Simulation summary

C_i near SiO2/4H-SiC on the polar (0001) and (0001̄) faces (model 3), d = 4.9 Å into a-SiO2, interface 1 (4H-SiC Si face, (0001)), 1O+1Si bonded at charge +2, 1O+2Si bonded at charge -1 / TASK (remark: one site in one model; includes a wider rearrangement of the stack; the same calculation in HSE06 missed its lab check) / thermodynamic transition level ε(0/-1) relative to the 4H-SiC valence band maximum 2.71 eV